Calculated properties

Formula; Space group; Case; Theory; Result
ordered K0.5Li0.5CuBr2; I222, #23; ε_[010] = -0.5%, uniaxial; CHGNet 0.3.0 (machine-learned potential); "energy difference ΔE with respect to the unstrained lattice 0.026 meV atom⁻¹; uniaxial stress σ (positive in tension) -0.060 GPa"
KB3S5; P1; -; AM05; average volume per atom 20.8 Å³/atom